1. Sr4Ag4Te3SBr4 (I4mm): HSE06 (remark: doubtful: the cell and its end members may not have kept one structure) SrAgTeBr–SrAgSBr mixing energy (P4/nmm endmembers as reference) 6.154 meV atom⁻¹